{"compound": "Si(111), with one F on each top Si atom", "system": "etch step (*Si)SiF3 + *Si-F → *Si + *Si + SiF4(g) (SiF4 leaving, with a neighbour's F; once the site has reacted with 2 F2), 1.15 nm² cell", "method": "rev-vdW-DF2//r²SCAN+rVV10", "remark": "r2SCAN+rVV10 missed its lab check on barriers; an adsorbed atom starts beneath the surface", "activation barrier [eV]": 0.91, "reverse barrier (from the adsorbed products) [eV]": 1.45}
{"compound": "bare Co(0001)", "system": "reaction hexyne → C6H9* + H* (by C-H scission; hexyne = 3-hexyne), 0.84 nm² cell", "method": "rev-vdW-DF2//r²SCAN+rVV10", "remark": "r2SCAN+rVV10 missed its lab check on barriers", "activation barrier (from the adsorbed state) [eV]": 0.52, "transition-state energy (relative to the separated reactants) [eV]": -2.39}
{"compound": "unpassivated clean Al0.25Ga0.75N(10-10) surface", "system": "reaction NH3(g) → NH2* + H* (dissociative adsorption; NH2 goes to the Ga atom and H to the N atom) at two bonded surface atoms (bare Ga and bare N), 1.29 nm² slab cell", "method": "r²SCAN+rVV10", "remark": "this method missed its lab check on barriers; one random arrangement of the alloy; the adsorbed state is at another site", "activation barrier (from the adsorbed state) [eV]": 1.18}
{"compound": "MgSiO3 in the amorphous state", "system": "reaction Si-O + H2O → Si-OH + H-O of one molecule with one Si-O bond, for one representative 1.62 Å Si–O bond, attacked Si coordinated by 4 O, leaving O by 2 Si, Si–O–Si angle 122°", "method": "rev-vdW-DF2 on r²SCAN+rVV10 geometries", "remark": "barely checked against measurements; a learned potential made the glass; other bonds change too; probably about 0.2 eV too low, to judge by coupled cluster on molecules; the search is unsure in glasses with a metal; the highest of 2 saddles; includes the molecule's move from another atom, where it may react more easily; the attacked bond doesn't fully break", "activation barrier (from the molecule's lowest state beside the bond) [eV]": 1.53}
{"compound": "bare anatase TiO2(001)", "system": "etch step *Ti + *OH + HF(g) → *Ti-F + H2O(g) (HF turning OH into H2O; once the site has reacted with 1 HF), 1.28 nm² cell", "method": "ωB97M-V//r²SCAN+rVV10", "remark": "not checked against measurements; a barrierless path may exist; a better way to the gas may need less; a higher saddle may lie on the way; no saddle was found", "activation barrier (from the start of the path) [eV]": 1.75}
{"compound": "pristine TiN(100)", "system": "reaction [C3H7O]* + Ru(EtCp)2 → EtCp* + [C3H7O]Ru(EtCp) (Ru(EtCp)2 = bis(ethylcyclopentadienyl)ruthenium) at a full inhibitor layer of isopropanol (bound by iPrOH → C3H7O* + ½ H2; 5.0 per nm²), lateral cell area: 1.78 nm²", "method": "r²SCAN+rVV10", "remark": "not checked against measurements; from a constrained structure, not a true saddle; its electronic state is in doubt", "activation barrier (from the adsorbed state) [eV]": 8.87}
{"compound": "non-crystalline Al2O3 with 7.2 surface OH groups per square nanometer", "system": "reaction B2H6 → B2H6* (in which its B-H bond parts), lateral cell area: 1.11 nm²", "method": "optB88-vdW//r²SCAN+rVV10", "remark": "r2SCAN+rVV10 missed its lab check on barriers; includes a surface proton's move; one patch of a glass that a learned potential made; the slab has a lower form", "activation barrier (from the adsorbed state) [eV]": 0.44}
{"compound": "(100)-(2×1) Si0.5Ge0.5 with one H on each dimer atom", "system": "etch step (*Ge)2(*SiH)Ge(OH) + H2O(g) + H2O(g) → (*Ge)2Ge(OH)2 + *SiH2 + H2O(g) (H2O breaking the Ge-Si dimer bond, with a second H2O as the proton's relay), lateral cell area of 1.22 nm²", "method": "rev-vdW-DF2//r²SCAN+rVV10", "remark": "r2SCAN+rVV10 missed its lab check on barriers; a higher saddle may lie on the way; a lower path may exist; one random arrangement of the alloy; the saddle covers only part of the step", "activation barrier (from the adsorbed state) [eV]": 1.35, "transition-state energy (relative to the separated reactants) [eV]": 0.53, "reverse barrier (from the adsorbed products) [eV]": 1.05}
{"compound": "bare GaP (001) slab with a mixed-dimer 2×4 reconstruction", "system": "reaction PH3(g) → PH2* + H* (dissociative adsorption; PH2 goes to the Ga atom and H to the P atom) at the two atoms of one dimer (bare Ga and bare P), 2.36 nm² slab cell", "method": "ωB97M-V//r²SCAN+rVV10", "remark": "r2SCAN+rVV10 missed its lab check on barriers", "activation barrier (from the adsorbed state) [eV]": 1.25, "transition-state energy (relative to the separated reactants) [eV]": 0.62, "reverse barrier [eV]": 1.54}
{"compound": "amorphous Si2N2O with 1.7 × 10¹⁴ NH2/cm², 3.4 × 10¹⁴ OH/cm² and 3.4 × 10¹⁴ NH/cm²", "system": "etch step (*NH)(*O)SiF2 + HF(g) → (*O)SiF3···*NH2 (HF adding across the Si-N back bond; once the site has reacted with 1 HF), site: Si, initial bonds (Å): F 1.58, F 1.60, O 1.62, N 1.68, cell area (nm²): 1.18", "method": "rev-vdW-DF2//r²SCAN+rVV10", "remark": "r2SCAN+rVV10 missed its lab check on barriers; a higher saddle may lie on the way; its edge-sharing tetrahedra may be unusually reactive; one patch of a glass that a learned potential made; one site of one small amorphous model; the surface is metastable, as it has a lower form", "activation barrier (from the adsorbed state) [eV]": 1.14, "transition-state energy (relative to the separated reactants) [eV]": 0.36, "reverse barrier [eV]": 0.82}
{"compound": "H-terminated Si(001)-(2×1) with one Sn atom in the nearest equivalent surface site not bonded to the reaction site", "system": "reaction H* + H* → H2(g) (recombinative desorption) at neighbouring atoms of two dimers in one row (Si-H and Si-H), 2.36 nm² slab cell", "method": "HSE06-D3(BJ)//r²SCAN+rVV10", "remark": "r2SCAN+rVV10 missed its lab check on barriers", "activation barrier [eV]": 2.31, "reverse barrier (from the adsorbed products) [eV]": 0.05, "overall barrier (largest rise from any state to a later one, desorption included) [eV]": 2.33}
{"compound": "a-Si3N4 substrate with 4.3 NH2 and 4.3 NH per nm² after the Mo(cht)(CO)3 precursor has reacted to give surface-bound Mo(cht)(CO)2 and free CO", "system": "reaction Mo(cht)(CO)2* + H2 → MoH(CO)2(cht·H)*, lateral cell area: 1.16 nm²", "method": "ωB97M-V//r²SCAN+rVV10", "remark": "not checked against measurements; a lower path may exist; its edge-sharing tetrahedra may be unusually reactive; one patch of a glass that a learned potential made; the slab has a lower form", "activation barrier (from the adsorbed state) [eV]": 1.13, "transition-state energy (relative to the separated reactants) [eV]": 1.04}